Simulation summary

PET-OMAD-S (machine-learned potential) run on InBPSb (Pmm2) finished: E_form = 0.17 eV per atom
PW91 run on ordered Mg₀.₂₅Cd₀.₇₅O (P3m1) (remark: doubtful: it includes the strain energy of another functional's geometry) finished: E_form = -1.46 eV per atom
PET-OMAD-S (machine-learned potential) run on Cd3HgTe2Se2 (Pm) finished: E_form = -0.38 eV per atom
PET-MAD-S 1.6 (machine-learned potential) run on SrZrPt₂Bi₂ (R3m) finished: E_form = -0.89 eV per atom
DFT (LDA) run on In2Ga3N5 (R3m) finished: E_form = -0.62 eV per atom
r2SCAN+rVV10 run on Ba4SnZr5O15 (Cmmm) finished: E_form = -3.44 eV per atom
DFT-PBE run on BiRuO₃ (R3m) finished: E_form = -0.83 eV per atom
PET-OMAD-S (machine-learned potential) run on Pb₂SrCl₆ (I4/mmm) finished: E_form = -1.45 eV per atom